First-principles data

1. Pt₄TeS₃Se₄ (P3), Vac_Se⁰ (site 2 of 2), 36-atom host supercell: GGA-PBEsol average outward movement of the atoms coordinating the defect site -0.009 angstrom, largest atomic shift in the host crystal 0.089 angstrom
2. wurtzite CdS(101̄0) slab (P6₃mc), slab thickness = 3.6 Å: CHGNet 0.3.0+D3(BJ) (machine-learned potential) E_surf 0.35 J m-2
3. antifluorite K₂PtCl₆(110) slab (Fm3̄m), slab thickness = 6.9 Å: PBE0@PBE IP 8.50 eV
4. HgSe(101̄0) slab (P3₂21), slab thickness = 8.7 Å: HSE06@PBE calculated bandgap energy 1.79 eV [observed: bulk HgSe (F-43m): band gap = 0.0 eV (zero-gap material)]
5. alpha-W(111) slab, slab thickness = 15.6 Å: PET-MAD-S 1.6 (machine-learned potential) E_surf 4.00 J m-2 [observed: W (Im-3m): mean surface energy = 2.9 J/m²]
6. GaBN₂(112̄0) slab (P3m1), slab thickness = 8.6 Å: HSE06@PBE calculated bandgap energy 3.31 eV
7. GeSi₂N₄ (Pm), In_Si (site 1 of 4), substituted fraction x = 1/8: GGA-PBEsol unit-cell parameter a 7.847 angstrom, b lattice parameter 3.018 angstrom, c lattice constant 7.965 angstrom, average nearest-neighbor distance at the 4-coordinate dopant site 2.018 angstrom, relative variation of the volume per atom 4.745 %
8. orthorhombic Ni₃Sn₂(001) slab, slab thickness = 16.4 Å: GGA-PBE average nearest-neighbor distance 2.544 angstrom, vertical distance between the film's topmost and bottommost nuclei 14.88 angstrom, minimum atomic pair distance r_min 2.445 angstrom
9. chalcopyrite CuGaS₂: HSEsol calculated minimum vertical band gap 1.888 eV [observed: band gap = 2.43 eV (chalcopyrite, 300 K)]
10. Ga₄TeSeS₂ (R3m), S_Se⁰, 32-atom cell, μ_i = μ_i(pure element): PBE+D3 (remark: doubtful: it includes the strain energy of another functional's geometry) ΔE_f -0.25 eV
11. B₃C₆P₂N (P1): GGA-PBE (remark: doubtful: it includes the strain energy of another functional's geometry) E_mix (ref. BC₂N and BC₂P, both Pmm2) 103.3 meV per atom
12. HfTi₃Si₂Ge₂ (Fmmm): GGA-PBE N(E) within ~0.4 eV of E_F 0.629 states/eV per atom
13. ordered Ge₀.₂₅Si₀.₇₅ (Pm), In_Ge (site 1 of 3), substituted fraction x = 1/6: GGA-PBEsol unit-cell parameter a 6.786 angstrom, b lattice parameter 3.886 angstrom, c lattice constant 9.622 angstrom, average nearest-neighbor distance at the 4-coordinate dopant site 2.528 angstrom, relative variation of the volume per atom 1.827 %
14. TaWMo₂N₄ (P3m1), Mo_Ta⁰, 32-atom host supercell: GGA-PBEsol N(E) within ~0.4 eV of E_F 0.333 states/eV per atom
15. FeAl (R3̄m): r²SCAN magnetization M 0.38 μB/atom
16. In₃PAs₂ (I4̄m2): GGA-PBEsol lowest optical-branch frequency at the BZ center (negative for an imaginary mode) 48.58 cm^-1
17. galena (PbS) (Fm3̄m), (001) facet, slab thickness = 14.8 Å: WC electron affinity (EA) 3.51 eV [observed: PbS (Fm-3m): electron affinity = 4.6 eV (300 K)]
18. rocksalt NaBr(001) slab, slab thickness = 5.9 Å: HSE06@PBE calculated bandgap energy 5.49 eV [observed: bulk NaBr (NaCl structure, Fm-3m): band gap = 7.5 eV (approximate value)]
19. Y₂PF₃ (Cmmm), Vac_P⁰, 24-atom cell, μ_i = μ_i(pure element): LDA (remark: doubtful: it includes the strain energy of another functional's geometry) ΔE_f 3.45 eV
20. CdI2-type MgBr₂ (P3̄m1), 2D slab, 1L: PBE+D3(BJ) cleavage energy 0.21 J m-2
21. marcasite-type NaO₂(010) slab, slab thickness = 8.3 Å: r²SCAN WF 5.10 eV
22. ZrPtGe (F4̄3m): GGA-PBEsol unit-cell parameter a 6.128 angstrom, theoretical density 10.36 g/cm³, average nearest-neighbor distance 2.654 angstrom, minimum atomic pair distance r_min 2.654 angstrom
23. akimotoite (MgSiO₃) (R3̄): HSEsol calculated bandgap energy 8.36 eV [observed: MgSiO3 (enstatite, Pbca): band gap = 8.8 eV (300 K, normal-incidence specular reflectance)]
24. ordered In₀.₂₅Ga₀.₇₅N (Amm2), Vac_In⁰, 32-atom supercell under -0.5% (010) biaxial strain ({110} of the parent cubic lattice), pure-element chemical potentials: PBE+D3 (remark: doubtful: it includes the strain energy of another functional's geometry) ΔE_f 5.38 eV